Computed values

crystal, system, theory, remark, isotropic ⁷Li hyperfine coupling a [MHz], axial ⁷Li hyperfine coupling b (A∥ = a + 2b) [MHz], quadrupole coupling eQVzz/h of ⁷Li [MHz], net spin on the atom (in its Voronoi cell) [electrons]
β-Ga2O3, "N-Li pair (N_O–Li_i), charge +1, spin 1/2, on the O site with 3 Ga at a mean 1.87 Å, about C1 symmetry, nucleus: Li with 4 O at 1.74 to 2.22 Å and 2 Ga at 2.30 to 2.36 Å, part of the defect, 4.63 Å from the atom with the most spin", r2SCAN on HSE06 geometries, -, 0.31, 0.32, -0.41, 0.000
alpha-quartz SiO2, "Al-Li pair (Al_Si–Li_i), charge -1, spin 1/2, about C1 symmetry, nucleus: Li with 4 O at 1.83 to 1.96 Å, 1 Al at 2.56 Å and 1 Si at 2.62 Å, part of the defect, 3.45 Å from the atom with the most spin", PBEsol on HSE06 geometries, this charge is never the stable one, 12.2, 1.52, 0.07, 0.016
wurtzite ZnO, "Ag-Li pair (Ag_Zn–Li_Zn), charge -1, spin 1/2, about Cs symmetry, nucleus: Li with 4 O at 1.92 to 2.09 Å, part of the defect, 2.87 Å from the atom with the most spin", DFT-HSE06, -, -1.25, 1.05, -0.10, 0.002
rock-salt MgO, "Li-Li pair (Li_Mg–Li_Mg), charge -1, spin 1/2, about C2v symmetry, nucleus: Li with 5 O at 2.02 to 2.19 Å, part of the defect, 2.33 Å from the atom with the most spin, mean of 2 alike", DFT-HSE06, "HSE06, which gave the structure, may spread the hole too far", -3.56, 1.82, -0.06, -0.001
monoclinic HfO2, "Mg-Li pair (Mg_Hf–Li_i), charge 0, spin 1/2, about C1 symmetry, nucleus: Li with 5 O at 1.85 to 2.18 Å, 1 Mg at 2.35 Å and 2 Hf at 2.74 to 2.78 Å, part of the defect, 2.18 Å from the atom with the most spin", r2SCAN on HSE06 geometries, this charge is never the stable one, -3.73, 2.12, 0.12, 0.000